Simulation summary

Compound; Space group; Functional; Remark; Result
Y2O2BrI; P4mm; rVV10; doubtful; hole effective mass (harmonic mean over directions) 0.730 m_e
SrCaZnTe3; Cmcm; HISS; -; "hole effective mass (harmonic mean over directions) 0.445 m_e; maximum zone-centre vibrational frequency of the computational cell 204.0 cm-1"
As1 Bi1 Ca1 O6; P312; r2SCAN; -; "hole effective mass (harmonic mean over directions) 3.920 m_e; maximum zone-centre vibrational frequency of the computational cell 663.4 cm-1; formation energy referenced to the P-31m phases of CaBi2O6 and CaAs2O6 32.29 meV/atom"
CuSc2AsS2; I-4m2; r²SCAN+D3(BJ)+SOC; -; hole effective mass (harmonic mean over directions) 1.285 m_e
Al1 Ba1 Ga1 Se4; P4/nbm; PBEsol; -; "hole effective mass (harmonic mean over directions) 0.583 m_e; arithmetic mean of the Voigt and Reuss shear moduli 16.66 GPa; modulus of elasticity (Hill average) 42.25 GPa; elastic stiffness constant C11 49.79 GPa; elastic stiffness constant C12 16.91 GPa; elastic stiffness constant C13 16.45 GPa"
B1 Li2 S4 Sc1; I-4; r2SCAN; -; hole effective mass (harmonic mean over directions) 2.188 m_e
Ag1 Au1 Ba1 S2; Cmme; r²SCAN+SOC; -; hole effective mass (harmonic mean over directions) 0.382 m_e
Ca1 O2 Zn1; Cmcm; TASK; doubtful; hole effective mass (harmonic mean over directions) 1.492 m_e
Al1 K1 S2; C2/c; PBEsol+SOC; doubtful; hole effective mass (harmonic mean over directions) 2.367 m_e
Al2 Ga2 In1 N5; Imm2; r2SCAN; doubtful; hole effective mass (harmonic mean over directions) 0.589 m_e
TeSO4; Ima2; r2SCAN; -; hole effective mass (harmonic mean over directions) 3.703 m_e
CsRb3Mg4Bi4; I4mm; r2SCAN; -; "hole effective mass (harmonic mean over directions) 0.444 m_e; maximum zone-centre vibrational frequency of the computational cell 244.1 cm-1; formation energy referenced to the P4/nmm phases of CsMgBi and RbMgBi 2.525 meV/atom"